Formula  Symmetry  Functional  Result
Ca3Ni2O6  I4/mmm  r2SCAN+U  field gradient Vzz (Ni) -0.94 ×10²¹ V/m²; field gradient's asymmetry (Ni) 0.00; quadrupole coupling size (Ni) 3.69 MHz; highest NQR line (Ni) 1.85 MHz
RbPaWO6  Imma  r2SCAN  field gradient Vzz (Rb) 0.35 ×10²¹ V/m²; field gradient's asymmetry (Rb) 0.66; quadrupole coupling size (Rb) 1.14 MHz; highest NQR line (Rb) 0.607 MHz; field gradient Vzz (Pa) 15.2 ×10²¹ V/m²; field gradient's asymmetry (Pa) 0.17
Cs3Sr2UO6  C2/m  r2SCAN+U  field gradient Vzz (Sr) 8.98 ×10²¹ V/m²; field gradient's asymmetry (Sr) 0.07; quadrupole coupling size (Sr) 66.2 MHz; highest NQR line (Sr) 11.0 MHz
Ba2Pd4PtSb3  P-4m2  r2SCAN  field gradient Vzz (Ba) -0.76 ×10²¹ V/m²; field gradient's asymmetry (Ba) 0.37; quadrupole coupling size (Ba) 4.33 MHz; highest NQR line (Ba) 2.21 MHz
La2MgGaSe5  Cmc2_1  r2SCAN+rVV10  field gradient Vzz (Mg) -0.44 ×10²¹ V/m²; field gradient's asymmetry (Mg) 0.97; quadrupole coupling size (Mg) 2.14 MHz; highest NQR line (Mg) 0.569 MHz; field gradient Vzz (Ga) 5.28 ×10²¹ V/m²; field gradient's asymmetry (Ga) 0.38
TaNb14Ga  P4/mmm  r2SCAN  field gradient Vzz (Ga) -0.24 ×10²¹ V/m²; field gradient's asymmetry (Ga) 0.00; quadrupole coupling size (Ga) 1.01 MHz; highest NQR line (Ga) 0.503 MHz
Rb7H5Se  Cmcm  r2SCAN+rVV10  field gradient Vzz (Se) -8.49 ×10²¹ V/m²; field gradient's asymmetry (Se) 0.07
Sr3AlTi2O9  P-3m1  r2SCAN  field gradient Vzz (Al) 0.05 ×10²¹ V/m²; field gradient's asymmetry (Al) 0.00; quadrupole coupling size (Al) 0.163 MHz; highest NQR line (Al) 0.049 MHz; field gradient Vzz (Ti) 0.01 ×10²¹ V/m²
Sr2AuSn  P4/mmm  r2SCAN  field gradient Vzz (Sr) -2.10 ×10²¹ V/m²; field gradient's asymmetry (Sr) 0.00; quadrupole coupling size (Sr) 15.5 MHz; highest NQR line (Sr) 2.58 MHz; field gradient Vzz (Sn) -24.5 ×10²¹ V/m²; field gradient's asymmetry (Sn) 0.00
Ca2NiAu3Ga4  P-4m2  r2SCAN  field gradient Vzz (Ca) 1.00 ×10²¹ V/m²; field gradient's asymmetry (Ca) 0.22; quadrupole coupling size (Ca) 0.985 MHz; highest NQR line (Ca) 0.210 MHz
LaRhAl4  Pmma  r2SCAN  field gradient Vzz (La) 6.46 ×10²¹ V/m²; field gradient's asymmetry (La) 0.81; quadrupole coupling size (La) 32.2 MHz; highest NQR line (La) 6.42 MHz; field gradient Vzz (Rh) -3.41 ×10²¹ V/m²; field gradient's asymmetry (Rh) 0.06
Ta2PdSe6  C2/m  r2SCAN+rVV10  field gradient Vzz (Ta) -10.9 ×10²¹ V/m²; field gradient's asymmetry (Ta) 0.99; quadrupole coupling size (Ta) 834 MHz; highest NQR line (Ta) 160 MHz
Cu2Au3Zn3  P-62m  r2SCAN  field gradient Vzz (Cu) -0.81 ×10²¹ V/m²; field gradient's asymmetry (Cu) 0.00; quadrupole coupling size (Cu) 4.30 MHz; highest NQR line (Cu) 2.15 MHz; field gradient Vzz (Zn) -5.45 ×10²¹ V/m²; field gradient's asymmetry (Zn) 0.55
C15H10ClFO2S  P-1  r2SCAN+rVV10  field gradient Vzz (S) -19.5 ×10²¹ V/m²; field gradient's asymmetry (S) 0.20; quadrupole coupling size (S) 32.7 MHz; highest NQR line (S) 16.5 MHz; field gradient Vzz (Cl) 34.6 ×10²¹ V/m²; field gradient's asymmetry (Cl) 0.15
Sc2CoGe3  Cm  r2SCAN  field gradient Vzz (Co) -2.16 ×10²¹ V/m²; field gradient's asymmetry (Co) 0.52; quadrupole coupling size (Co) 21.9 MHz; highest NQR line (Co) 4.56 MHz
MnNiPdPt  Pmmm  r2SCAN  field gradient Vzz (Mn) 1.26 ×10²¹ V/m²; field gradient's asymmetry (Mn) 0.74; quadrupole coupling size (Mn) 10.0 MHz; highest NQR line (Mn) 2.77 MHz; field gradient Vzz (Ni) 2.48 ×10²¹ V/m²; field gradient's asymmetry (Ni) 0.92
MgSbF5  P2_1/c  r2SCAN  field gradient Vzz (Mg) 1.17 ×10²¹ V/m²; field gradient's asymmetry (Mg) 0.42; quadrupole coupling size (Mg) 5.64 MHz; highest NQR line (Mg) 1.64 MHz; field gradient Vzz (Sb) -23.5 ×10²¹ V/m²; field gradient's asymmetry (Sb) 0.07
Mn4As3P  Pmm2  r2SCAN  field gradient Vzz (P) 0.68 ×10²¹ V/m²; field gradient's asymmetry (P) 0.02
ZrNBr  Pmmn  r2SCAN+rVV10  field gradient Vzz (Zr) 9.09 ×10²¹ V/m²; field gradient's asymmetry (Zr) 0.38; quadrupole coupling size (Zr) 38.7 MHz; highest NQR line (Zr) 11.3 MHz; field gradient Vzz (N) 0.56 ×10²¹ V/m²; field gradient's asymmetry (N) 0.45
K3GdTe2O9  P63/mmc  r2SCAN  field gradient Vzz (Gd) 1.49 ×10²¹ V/m²; field gradient's asymmetry (Gd) 0.00; quadrupole coupling size (Gd) 45.7 MHz; highest NQR line (Gd) 22.9 MHz; field gradient Vzz (Te) 2.55 ×10²¹ V/m²; field gradient's asymmetry (Te) 0.00
Sr2PtScO6  C2/m  r2SCAN  field gradient Vzz (Sr) -2.47 ×10²¹ V/m²; field gradient's asymmetry (Sr) 0.48; quadrupole coupling size (Sr) 18.2 MHz; highest NQR line (Sr) 2.98 MHz; field gradient Vzz (Sc) 0.36 ×10²¹ V/m²; field gradient's asymmetry (Sc) 0.19
Sc3NiPt2  P-3m1  r2SCAN  field gradient Vzz (Ni) 0.40 ×10²¹ V/m²; field gradient's asymmetry (Ni) 0.00; quadrupole coupling size (Ni) 1.57 MHz; highest NQR line (Ni) 0.786 MHz
Sr2IrAu3Ge4  P-4m2  r2SCAN  field gradient Vzz (Sr) -1.15 ×10²¹ V/m²; field gradient's asymmetry (Sr) 0.41; quadrupole coupling size (Sr) 8.50 MHz; highest NQR line (Sr) 1.40 MHz
Ac2BiH3  C2/m  r2SCAN  field gradient Vzz (Bi) 12.0 ×10²¹ V/m²; field gradient's asymmetry (Bi) 0.24; quadrupole coupling size (Bi) 122 MHz; highest NQR line (Bi) 20.2 MHz